Computed values

formula  symmetry  system  method  remark  CBM effective mass [m_e]
tetragonal GaAlP$_2$  P$\bar{4}$m2  at the lattice parameters of InAlP$_2$  LDA (VWN)  -  0.09
tetragonal BaSrZr$_2$O$_6$  P4/mmm  -  LDA  -  0.47
hexagonal GaNbC$_2$  P6$_3$mc  +3% isotropic strain within the (11$\bar{2}$0) plane  WC  doubtful: the gap is so narrow that the bands may be inverted  0.32
tetragonal Hf$_3$ZrO$_8$  I$\bar{4}$2m  at the lattice parameters of Hf$_3$TiO$_8$  PBEsol  -  0.86
rutile ZnF$_2$  P4$_2$/mnm  -  optB88-vdW  -  0.43
BaPbZr2O6  P4mm  -  PBEsol+U  doubtful  0.53
orthorhombic CsCu$_2$I$_3$  Cmcm  +1.5% isotropic strain within the (010) plane  PBE  -  0.27
PbCd5S2Se4  Cm  -0.75% uniaxial strain along [010]  LDA  -  0.18
monoclinic W$_4$S$_3$Se$_4$Te  Cm  uniaxial [010] strain of +1.6%  rev-vdW-DF2  doubtful  0.57
cubic LaPbAlZrO$_6$  F$\bar{4}$3m  -  PBE  -  0.88
cubic Pb$_2$TiMnO$_6$  Fm$\bar{3}$m  -  PBEsol+U  not the ground state; doubtful  0.48
orthorhombic KLi$_2$F$_3$  Immm  external pressure of 4.5 GPa  PBEsol  -  0.66